First-principles data

[rev-vdW-DF2//r2SCAN+rVV10] CH3F adsorbed on α-quartz SiO2(0001) with 9.7 × 10¹⁴ geminal silanols per cm², non-dissociative adsorption, θ = 0.70 nm⁻² (remark: the same calculation in r2SCAN+rVV10 missed its lab check): adsorption energy, defined as E(adsorbate/surface) − E(surface) − E(free adsorbate) = -0.24 eV